Simulation summary

compound & space group & method & CIE 1976 lightness & CIE 1976 a* coordinate & b* value & CIELAB chroma C* \\
\hline
AgZnAl2 & P4mm & r²SCAN & 91 & -2 & -2 & 2 \\
tetragonal WTi$_{2}$Sc & #123 & r²SCAN & 77 & 0.00 & 1 & 1 \\
monoclinic AuSrSi$_{2}$ & #11 & r²SCAN & 74 & 3 & 1 & 4 \\
orthorhombic SnZn$_{5}$Y$_{2}$ & #63 & r²SCAN & 77 & 4 & 1 & 4 \\
monoclinic Al$_{2}$Au$_{4}$Hf$_{3}$ & #12 & r²SCAN & 79 & 0.00 & 4 & 4 \\
monoclinic ZrAgKTeSe$_{2}$ & #11 & r²SCAN+rVV10 & 65 & -1 & 1 & 1 \\
Y3Ga2Ge3 & I4cm & r²SCAN & 78 & 2 & 1 & 2 \\
cubic HgY & #221 & r²SCAN & 76 & 1 & -3 & 4 \\
orthorhombic Au$_{2}$ScGe & #63 & r²SCAN & 79 & 3 & -1 & 3 \\
monoclinic Al$_{2}$Zn$_{3}$Ba$_{2}$ & #12 & r²SCAN & 81 & -1 & 3 & 3 \\
tetragonal Bi$_{4}$InLa$_{2}$ & #115 & r²SCAN+rVV10 & 77 & -1 & 0.00 & 1 \\
Zr3Rh2IrZn3 & P-62m & r²SCAN & 76 & -1 & -5 & 5 \\